With PBEsol, we obtain for Cu2InAuSn2 (space group P-4m2) a bulk modulus of 87 GPa.